Calculated properties

At the RPBE//rev-vdW-DF2 level, the reaction SiCl* → Cl* + Si* on Si/Ti-terminated Ti5Si3(0001) (remark: the program warned about an electronic state; its magnetic state may differ from rev-vdW-DF2's; the barrier may be too low, as DFT didn't follow the whole path) shows a forward barrier E_a,fwd, referenced to the adsorbed reactant of 0.06 eV. According to r2SCAN+rVV10//rev-vdW-DF2, the elementary step CHCHCHCHCHCHCCH* → CHCHCHCHCCH* + C2H2* on θ-CuAl2(001) with Al termination (remark: the same calculation in rev-vdW-DF2 missed its lab check; the surface itself rearranges) has a forward barrier E_a,fwd, referenced to the adsorbed reactant of 1.64 eV. According to optB88-vdW//rev-vdW-DF2, the reaction Rh(acac)(cod)* → Rh(cyclo[CH2CH2CHCHCH2CHCHCH])(acac)* + H* on Rh(111) precovered with 5.7 NH per nm² (1.57 nm² cell, acac: acetylacetonate, cod: 1,5-cyclooctadiene) (remark: the same calculation in rev-vdW-DF2 missed its lab check on clean surfaces' barriers) has a forward barrier E_a,fwd, referenced to the adsorbed reactant of 1.94 eV and a TS energy vs. gas-phase reactant of 0.35 eV. According to r2SCAN+rVV10//rev-vdW-DF2, CH2CH* → CH2C* + H* on Co/Si-terminated CoSi2(110) (remark: the same calculation in rev-vdW-DF2 missed its lab check) has a forward barrier E_a,fwd, referenced to the adsorbed reactant of 1.31 eV. According to rev-vdW-DF2, CH2N* → HCN* + H* on Hf/N-terminated HfN(100) (remark: this method missed its lab check; the program warned about an electronic state) has a forward barrier E_a,fwd, referenced to the adsorbed reactant of 0.59 eV. According to rev-vdW-DF2, the reaction Ru(dmbd)(CO)3* → Ru(dmbd)(CO)2* + CO* on Ru(10-15) (dmbd: 2,3-dimethylbutadiene) (remark: this method missed its lab check; it probably has a faster way to split) has a forward barrier E_a,fwd, referenced to the adsorbed reactant of 0.36 eV and a TS energy vs. gas-phase reactant of -3.75 eV. According to r2SCAN+rVV10//rev-vdW-DF2, the reaction Ti(N(CH3)2)3(NH2)(Cp)* → Ti(N(CH3)2)2(NH2)(Cp)* + N(CH3)2* on N/Ti-terminated TiN(100) (remark: the same calculation in rev-vdW-DF2 missed its lab check) has a forward barrier E_a,fwd, referenced to the adsorbed reactant of 0.66 eV. At the rev-vdW-DF2 level, MoF6(ads) → MoF5(ads) + F(ads) on Mo(110) at a Zn precoverage of 14.3 nm⁻² (1.12 nm² cell) (remark: this method missed its lab check on clean surfaces' barriers; DFT didn't follow the whole path) shows a forward barrier E_a,fwd, referenced to the adsorbed reactant of 0.84 eV and a TS energy vs. gas-phase reactant of -0.76 eV. At the rev-vdW-DF2 level, CH2NH2* dissociation to CH2NH* and H* on the Mo/N termination of β-Mo2N(001) (remark: this method missed its lab check; the program warned about an electronic state) shows a forward barrier E_a,fwd, referenced to the adsorbed reactant of 1.04 eV. At the RPBE//rev-vdW-DF2 level, the reaction Ru(chd)* → Ru* + chd* on Ru/Si-terminated CsCl-type RuSi(110) (chd: 1,3-cyclohexadiene) (remark: only an estimate, as no saddle converged) shows a forward barrier E_a,fwd, referenced to the adsorbed reactant of 2.36 eV. According to optB88-vdW//rev-vdW-DF2, dissociation of adsorbed AlHCl into AlCl* and H* on Al-terminated Al3Ti(110) (remark: the same calculation in rev-vdW-DF2 missed its lab check) has a forward barrier E_a,fwd, referenced to the adsorbed reactant of 0.37 eV. At the RPBE//rev-vdW-DF2 level, dissociation of adsorbed HCO into CO* and H* on Si-terminated Mo3Si(110) (remark: the saddle is mainly another motion than the bond's breaking) shows a forward barrier E_a,fwd, referenced to the adsorbed reactant of 0.28 eV. At the optB88-vdW//rev-vdW-DF2 level, the loss of one H atom from adsorbed CH2CCH to the Cu(111) surface, leaving CHCCH* and H* (remark: the same calculation in rev-vdW-DF2 missed its lab check) shows a forward barrier E_a,fwd, referenced to the adsorbed reactant of 1.38 eV. According to r2SCAN+rVV10//rev-vdW-DF2, RhH(PF3)* → RhH* + PF3* on Al/Rh-terminated RhAl(110) (remark: the same calculation in rev-vdW-DF2 missed its lab check; the barrier may be too low, as DFT didn't follow the whole path; an earlier saddle may be higher) has a forward barrier E_a,fwd, referenced to the adsorbed reactant of 0.98 eV. According to rev-vdW-DF2, the loss of one H atom from adsorbed AlH2 to the W(110) surface, leaving AlH* and H* (remark: this method missed its lab check) has a forward barrier E_a,fwd, referenced to the adsorbed reactant of 0.08 eV. According to r2SCAN+rVV10//rev-vdW-DF2, the reaction (MeCp)* → cyclo[C(CH2)CHCHCHCH]* + H* on Si-terminated PtSi(011) (axes b < a < c) (remark: the same calculation in rev-vdW-DF2 missed its lab check; the barrier may be too low, as DFT didn't follow the whole path) has a forward barrier E_a,fwd, referenced to the adsorbed reactant of 0.95 eV. According to optB88-vdW//rev-vdW-DF2, the reaction AlH3(N(CH3)3)* → AlH3* + N(CH3)3* on Al/Ni-terminated NiAl(110) precovered with 8.5 CO per nm² (0.94 nm² cell) (remark: the same calculation in rev-vdW-DF2 missed its lab check on clean surfaces' barriers; only an estimate, as no saddle converged) has a forward barrier E_a,fwd, referenced to the adsorbed reactant of 1.31 eV and a TS energy vs. gas-phase reactant of 0.39 eV. At the RPBE//rev-vdW-DF2 level, the reaction HCO* → CO* + H* on Mo/Si-terminated tetragonal MoSi2(110) shows a forward barrier E_a,fwd, referenced to the adsorbed reactant of 0.81 eV. At the r2SCAN+rVV10//rev-vdW-DF2 level, the reaction CH2NH* → CHNH* + H* on Al/Ir-terminated IrAl(110) (remark: the same calculation in rev-vdW-DF2 missed its lab check) shows a forward barrier E_a,fwd, referenced to the adsorbed reactant of 0.44 eV and a TS energy vs. gas-phase reactant of -1.43 eV. At the r2SCAN+rVV10//rev-vdW-DF2 level, the loss of one H atom from adsorbed CH2C(O)CHC(CH)O to the Co(0001) surface, leaving CH2C(O)CHC(C)O* and H* (remark: the same calculation in rev-vdW-DF2 missed its lab check; its magnetic state may differ from rev-vdW-DF2's) shows a forward barrier E_a,fwd, referenced to the adsorbed reactant of 0.79 eV. At the r2SCAN+rVV10//rev-vdW-DF2 level, the reaction Al(C2H5)Br* → Al(C2H5)* + Br* on Al-terminated Al3Ta(110) (remark: the same calculation in rev-vdW-DF2 missed its lab check; the saddle has no imaginary mode on a rigid slab; the top lies below the separated reactants or products) shows a forward barrier E_a,fwd, referenced to the adsorbed reactant of 0.43 eV. According to r2SCAN+rVV10//rev-vdW-DF2, CH3OH* decomposition to CH3* + OH* on an Si-terminated MnP-type RhSi(011) slab with axes labelled so that b < a < c (remark: the same calculation in rev-vdW-DF2 missed its lab check; a structure isn't fully relaxed) has a forward barrier E_a,fwd, referenced to the adsorbed reactant of 1.07 eV and a TS energy vs. gas-phase reactant of 0.03 eV. According to RPBE//rev-vdW-DF2, the surface reaction SiF2I2* → SiFI2* + F* on the Si-terminated IrSi(011) surface (axes b < a < c) (remark: only an estimate, as no saddle converged; the reactant is unbound in this method, so this means little) has a forward barrier E_a,fwd, referenced to the adsorbed reactant of 0.58 eV. At the RPBE//rev-vdW-DF2 level, the reaction Ta(N(CH3)2)* → Ta(CH3NCH2)* + H* on Si-terminated TaSi2(10-12) (remark: the barrier may be too low, as DFT didn't follow the whole path) shows a forward barrier E_a,fwd, referenced to the adsorbed reactant of 1.19 eV. According to r2SCAN+rVV10//rev-vdW-DF2, CH3CH2NHCH3* → CH3NHCH2CH2* + H* on Ni/Si-terminated NiSi(111) (remark: the same calculation in rev-vdW-DF2 missed its lab check) has a forward barrier E_a,fwd, referenced to the adsorbed reactant of 1.38 eV and a TS energy vs. gas-phase reactant of -0.41 eV. At the optB88-vdW//rev-vdW-DF2 level, SiHCl2(a) → SiHCl(a) + Cl(a) on the Si-terminated (112) face of the tetragonal polymorph of WSi2 (remark: the same calculation in rev-vdW-DF2 missed its lab check; the surface itself rearranges) shows a forward barrier E_a,fwd, referenced to the adsorbed reactant of 0.60 eV. At the r2SCAN+rVV10//rev-vdW-DF2 level, the reaction Ir(CH2CHCCH2)(Cp)* → Ir(Cp)* + CH2CHCCH2* on Ir(111) (remark: the same calculation in rev-vdW-DF2 missed its lab check) shows a forward barrier E_a,fwd, referenced to the adsorbed reactant of 0.09 eV. According to r2SCAN+rVV10//rev-vdW-DF2, the reaction SiH3N(CH3)2* → N(CH3)2* + SiH3* on Si-terminated C54-TiSi2(111) (remark: the same calculation in rev-vdW-DF2 missed its lab check; only an estimate, as no saddle converged) has a forward barrier E_a,fwd, referenced to the adsorbed reactant of 0.40 eV and a TS energy vs. gas-phase reactant of -0.70 eV. At the RPBE//rev-vdW-DF2 level, the reaction Sc(C2H5)Cl2* → ScCl2* + C2H5* on Al/Sc-terminated Al3Sc(111) (remark: a stray imaginary mode, so a lower structure may lie near) shows a forward barrier E_a,fwd, referenced to the adsorbed reactant of 0.61 eV. According to optB88-vdW//rev-vdW-DF2, the reaction CH2NH* → CH2N* + H* on Si-terminated HfSi(210) (axes b < c < a) (remark: the same calculation in rev-vdW-DF2 missed its lab check) has a forward barrier E_a,fwd, referenced to the adsorbed reactant of 1.05 eV and a TS energy vs. gas-phase reactant of -0.82 eV. According to optB88-vdW//rev-vdW-DF2, dissociation of adsorbed CH2NH2 into CHNH2* and H* on Al-terminated RuAl(100) (remark: the same calculation in rev-vdW-DF2 missed its lab check) has a forward barrier E_a,fwd, referenced to the adsorbed reactant of 1.66 eV. According to optB88-vdW//rev-vdW-DF2, SiH3N(CH3)2(ads) → SiH2N(CH3)2(ads) + H(ads) on TiSi(210) (Si termination, b < c < a setting) (remark: the same calculation in rev-vdW-DF2 missed its lab check) has a forward barrier E_a,fwd, referenced to the adsorbed reactant of 0.09 eV and a TS energy vs. gas-phase reactant of -1.51 eV.